Calculated properties

compound  symmetry  case  method  remark  result
MgPd2Si  Fm-3m  -  DFT (r2SCAN)  -  crystal density 7.67 g/cm^3; energy relative to competing phases 85 meV/atom; cohesive energy (E_coh) 4.25 eV per atom; DOS at the Fermi level 0.35 per eV per atom
SrLa2Co  R3m  -  DFT (r2SCAN)  -  ΔHf 0.04 eV per atom
fluorite-type cobalt disilicide  Fm-3m  -  DFT (r2SCAN)  -  spectral width of the hyperbolic region 0.00 eV; C* 13; CIE L* 57; a* (redness/greenness) 3; CIELAB yellow-blue coordinate b* -13; smallest principal value of ħω_p 6.55 eV
LiMnFeO4  Imma  -  hybrid DFT (HSE06)  -  computed minimum vertical gap between the valence and conduction bands 3.09 eV
LaY3S6  R-3  -  r2SCAN+rVV10  -  aa component of the lattice thermal conductivity tensor at 300 K (BTE with r2SCAN force constants) 2.09 W/(m K); component of the lattice thermal conductivity tensor along b at 300 K (DFT-r2SCAN, BTE) 2.09 W/(m K); lattice contribution to the c-axis thermal conductivity at 300 K from Boltzmann transport theory at the r2SCAN level 2.42 W/(m K); Λ at κ_cum/κL = 0.5 (r2SCAN phonon BTE, 300 K) 29.9 nm; Tr(κL)/3 of the isotopically pure material at 300 K (BTE, r2SCAN functional) 2.20 W/(m K); relative weight of four-phonon processes in the scattering of heat-conducting phonons at 300 K (r2SCAN Boltzmann transport) 8.7 %
HgSnS3  P21/m  -  HSE06 with spin-orbit coupling where it matters, averaged at 300 K, over all directions  -  avg. mh* at the HSE06 level 0.43 mₑ
CuGaBr4  P-42c  -  DD-r2SCANH with spin-orbit coupling  -  minimum direct energy gap less the fundamental gap with the dielectric-dependent hybrid DD-r²SCANH 0.00 eV
Mn5Fe  Cmmm  -  DFT (r2SCAN)  -  magnetization M 0.00 Bohr magnetons per atom
Mg3TeO6  R-3  temperature: 300, mass of: Te, mass: 27.0  Boltzmann equation in r2SCAN, with Te's mass set to 27  -  wave-like tunneling fraction of the lattice thermal conductivity at 300 K from the Boltzmann transport equation in r2SCAN with the mass of one element altered 8.00 %; Γ_4ph/Γ_total of heat-carrying phonons at 300 K (r2SCAN, BTE, mass of one element changed) 7.1 %; phonon mean free path at 50% cumulative lattice thermal conductivity at 300 K (BTE, r2SCAN, one element's mass changed) 37.0 nm; BTE-calculated LTC along the a axis at 300 K using r2SCAN with one element assigned a different mass 9.23 W/(m K); κl,b (300 K, BTE, r2SCAN, mass substitution on one element) 9.23 W/(m K); c-axis lattice thermal conductivity at 300 K from the Boltzmann transport equation in r2SCAN with the atomic mass of one element altered 9.23 W/(m K)
Ho2Al2Ge3  C2/m  (001)-oriented surface  DFT (r2SCAN)  -  surface energy 0.89 J/m2
Y6Cu11O24  P-1  -  r2SCAN+U  the magnetic order is undecided  magnetization M 0.02 Bohr magnetons per atom
Dy2Pd2Ga  C2/c  -  DFT (r2SCAN)  -  logarithmic moment ω_log of the Eliashberg spectral function at the r2SCAN level 9.9 meV; clean-limit London penetration depth (r2SCAN) 79 nm; clean-limit coherence length (r2SCAN) 543 nm; electron–phonon coupling constant times mean square phonon energy 67.7 meV²
NbMo5  Cmmm  -  DFT (r2SCAN)  -  ΔHf -0.06 eV per atom
GeSi3O8  Immm  (233) surface  DFT (r2SCAN)  -  surface energy 1.54 J/m2
La3Cu2Sn3  Cmcm  -  DFT (r2SCAN)  -  computed band gap 0.00 eV
yttrium dodecaboride  Fm-3m  -  DFT (r2SCAN)  -  polarised reflectance contrast ΔR at 633 nm 0 points
Cu3GaTe4  I-42m  (001) surface  r2SCAN+rVV10  -  surface energy 0.51 J/m2
Ca2LaRuO6  P21  -  DFT (r2SCAN)  -  shear elastic modulus 62 GPa; elastic modulus (E) 161 GPa
Li2NiMn3O8  R-3m  -  r2SCAN+U  without scattering by spins  r2SCAN+U phonon thermal conductivity in the a direction at 300 K from Boltzmann transport theory 31.71 W/(m K); κ_lat,b (300 K, BTE, r²SCAN+U) 31.71 W/(m K); c-axis lattice thermal conductivity at 300 K from the Boltzmann transport equation with r2SCAN+U 22.54 W/(m K); maximum directional κL at 300 K from the r2SCAN+U phonon Boltzmann transport equation 31.71 W/(m K); average lattice thermal conductivity of the isotopically pure crystal at 300 K (BTE, r2SCAN+U) 29.23 W/(m K)
Li3Nb3TeO12  P1  -  DD-r2SCANH with spin-orbit coupling  -  computed band gap 4.72 eV
La5Te5S2  C2/m  (20-3)-oriented surface  r2SCAN+rVV10  -  surface energy 0.62 J/m2
CaGa2P2  P63/mmc  -  rev-vdW-DF2  -  magnetization M 0.00 Bohr magnetons per atom
Sr2NI  R-3m  -  r2SCAN+rVV10  -  crystal density 4.94 g/cm^3; energy relative to competing phases -81 meV/atom; cohesive energy (E_coh) 3.88 eV per atom
ordered Cd0.5Zn0.5Se0.5S0.5  R3m  -  phonons at Γ and the response to a field (r2SCAN+rVV10)  -  AMSET input static dielectric constant ε0 9.2; effective polar optical phonon energy 33 meV
sodium octahydridotriborate  Pmn21  -  r2SCAN+rVV10  -  crystal density 1.10 g/cm^3; energy relative to competing phases 56 meV/atom; cohesive energy (E_coh) 3.44 eV per atom
In2SnO5  I41/amd  -  hybrid DFT (HSE06)  -  computed band gap 2.31 eV
potassium plumbite  P-1  -  hybrid DFT (HSE06)  -  computed band gap 2.73 eV
AgMgInTe3  Cm  temperature: 300  DFT-PBEsol  -  c-axis lattice thermal conductivity at 300 K (BTE, PBEsol) 1.81 W/(m K)
Mg7Pd2Ga2  C2/m  -  DFT (r2SCAN)  -  shear elastic modulus 37 GPa; elastic modulus (E) 94 GPa
KBaGa  Cmcm  -  DFT (r2SCAN)  -  shear elastic modulus 5 GPa; elastic modulus (E) 13 GPa
CrGa2  C2/c  wavelength: 633, thickness: 10  DFT (r2SCAN)  -  CIELAB yellow-blue coordinate b* 1; C* 2; integrated solar absorptance A_sol of an optically flat surface 41 %; daylight transmittance at a film thickness of 10 nm 16 %; spectral width of the hyperbolic region 0.00 eV; polarised reflectance contrast ΔR at 633 nm 10 points
HoMn2  P63/mmc  -  r2SCAN, from the optical spectrum  -  Drude plasma frequency 1.09 eV